{"formula": "maricite-type AgMgVO4", "case": "terbium substitutional on silver", "xc": "HSE06", "remark": "4f levels left out", "(+2/+1) defect level above the top of the valence band [eV]": 2.08, "(+2/+1) defect level below the bottom of the conduction band [eV]": 1.73, "(+1/0) defect level above the top of the valence band [eV]": 2.42, "(+1/0) defect level below the bottom of the conduction band [eV]": 1.40}
{"formula": "α-Al2O3", "sg": "R-3c, no. 167", "case": "Cu(i)-Mg(Al) complex", "xc": "PBE0", "remark": "Mg_Al–Cu_i can rearrange into a lower defect", "pairing energy (positive = bound) for Mg(Al)^-1 + Cu(i)^+2 → (Mg(Al)-Cu(i))^+1 [eV]": 1.14, "pairing energy (positive = bound) for Mg(Al)^-1 + Cu(i)^+1 → (Mg(Al)-Cu(i))^0 [eV]": 0.66}
{"formula": "zircon-type ZrSiO4", "case": "N(O)-La(Zr) complex", "xc": "HSE06", "remark": "shallow levels aren't counted", "lowest stable charge state q_min [e]": -2}
{"formula": "scheelite-type YVO4", "sg": "I41/a", "case": "(112) surface, ending in O over O", "xc": "r2SCAN", "specific surface energy [J/m2]": 1.03}
{"formula": "CdSnF6", "sg": "R-3", "case": "interstitial H", "xc": "DD-RSH-CAM", "remark": "further charges may be stable", "(+1/-1) defect level above the top of the valence band [eV]": 8.58, "(+1/-1) defect level below the bottom of the conduction band [eV]": 1.76}
{"formula": "(001)-oriented HgCd3Te4 surface", "sg": "P-4m2, no. 115", "case": "top layer half a layer of Hg, then Te", "xc": "r²SCAN+rVV10", "tensile surface stress τ averaged over in-plane directions [N/m]": 0.2}
{"formula": "ScTi9N9", "sg": "P-1, no. 2", "xc": "r2SCAN", "nearest-neighbour Ti–N distance [Å]": 2.05, "nearest-neighbour Sc–N distance [Å]": 2.17}
{"formula": "Sr2N", "sg": "R-3m, no. 166", "case": "strontium vacancy (V(Sr)) diffusion, path: the easiest that leads in all three directions", "xc": "r²SCAN+rVV10 on a learned potential's paths", "3D migration barrier [eV]": 2.23}
{"formula": "Sr7GeN6", "sg": "Pbcn", "case": "(100) surface, ending in Sr over Sr and N", "xc": "r2SCAN", "onset of empty surface states below the bulk CB edge [eV]": 1.03, "tensile surface stress τ averaged over in-plane directions [N/m]": 0.1}
{"formula": "(10-10)-oriented TaCr2 surface", "sg": "P63/mmc, no. 194", "case": "top layer half a layer of Cr, then 2 Cr and Ta2Cr", "xc": "r2SCAN", "tensile surface stress τ averaged over in-plane directions [N/m]": 2.5}
{"formula": "(10-11)-oriented Y2Rh3Pt surface", "sg": "R-3m, no. 166", "case": "top layer Rh, then Y", "xc": "r2SCAN", "workfunction [eV]": 3.31}
{"formula": "Sr2MgMoO6", "sg": "I4/m, no. 87", "case": "Nb(Mo)", "xc": "r²SCAN with HSE06 band edges", "(0/-1) defect level above the top of the valence band [eV]": 0.92, "(0/-1) defect level below the bottom of the conduction band [eV]": 2.62}